Crystal, Space group, System, Functional, Remark, Result
tetragonal B2AsSb, "P-4m2, No. 115", "(001) biaxial strain, ε = -1.5%", PBEsol, -, volume 15.4 Å³/atom
tetragonal CuAl5, "P4/mmm, No. 123", -, PBEsol, without LO-TO splitting, highest zone-center phonon 313 cm-1
ScInN2, P3m1, -, PBEsol, -, lattice constant a 3.530 Å; lattice constant c 5.448 Å; density 5.305 g/cm³; mean distance to the nearest neighbour 2.107 Å
tetragonal Zn2SeS, "P-4m2, No. 115", -, PBEsol, -, shear modulus (Hill average) 31.46 GPa; Young's modulus (Hill average) 82.40 GPa; highest zone-centre vibration of the computed cell 301.4 cm⁻¹; energy of mixing from ZnSe and ZnS in the F-43m structure 9.879 meV/atom; Poisson's ratio (Hill average) 0.309; longitudinal speed of sound in a polycrystal 4.858 km/s